DFT results

scandium indium gallium nitride Sc2In3GaN6 in C2/m, neutral In vacancy (site 2 of 2), 36-atom cell by DFT (r2SCAN) (remark: doubtful: the cells may differ in a second way, such as a distortion that only some of them made, so their differences needn't come from the stated change) -> maximum host-atom displacement 0.306 Å
Cd2Hg2STe3 in Pmm2, neutral H interstitial, 32-atom cell by DFT (r2SCAN) -> maximum host-atom displacement 0.762 Å
Ba1 Na1 Nb1 O6 Zr1 in F-43m, neutral native O interstitial, 30-atom cell by DFT (r2SCAN) -> maximum host-atom displacement 0.688 Å
gallium selenide Ga3Se4 in P-43m, neutral C at an interstitial site, 28-atom cell by DFT-PBEsol -> maximum host-atom displacement 1.278 Å
SrBeAsH in P4/nmm, neutral O interstitial, 32-atom cell by DFT (r2SCAN) -> maximum host-atom displacement 1.114 Å
Ca5 Ge3 H1 in I4/mcm, neutral Ge vacancy (9-fold site), 36-atom cell by DFT (r2SCAN) -> maximum host-atom displacement 0.191 Å
PdPtGe in P63mc, neutral Pt interstitial, 36-atom cell by DFT (r2SCAN) -> maximum host-atom displacement 0.451 Å
copper titanium oxide CuTi2O5 in C2/c, neutral native Ti interstitial, 32-atom cell by DFT (r2SCAN) -> maximum host-atom displacement 2.165 Å
SrMg4AgZn2 in R-3m, neutral Zn interstitial, 32-atom cell by DFT-PBEsol -> maximum host-atom displacement 0.737 Å
cadmium tin sulfide CdSnS2 in P4/mmm, neutral H at an interstitial site, 32-atom cell by r2SCAN+D3(BJ) -> maximum host-atom displacement 0.734 Å
hexagonal Ge2Bi2Te5 in P-3m1, neutral Li at an interstitial site, 36-atom cell by r2SCAN+rVV10 -> maximum host-atom displacement 0.208 Å
O3 Si1 Sn1 in R-3, neutral Li at an interstitial site, 30-atom cell by DFT (r2SCAN) -> maximum host-atom displacement 0.162 Å
zirconium titanium telluride ZrTiTe4 in P2/m, neutral N at an interstitial site, 48-atom cell by r2SCAN+D3(BJ) -> maximum host-atom displacement 0.821 Å
TaWRu6 in P4/mmm, neutral B interstitial, 32-atom cell by DFT (r2SCAN) -> maximum host-atom displacement 0.110 Å
Y-Sc-Ru-Ag compound YScRuAg in P4mm, neutral native Y interstitial, 32-atom cell by DFT (r2SCAN) -> maximum host-atom displacement 0.729 Å
Pb4 S4 Se1 Sn1 in C2/m, neutral native Sn interstitial, 30-atom cell by DFT (r2SCAN) -> maximum host-atom displacement 1.242 Å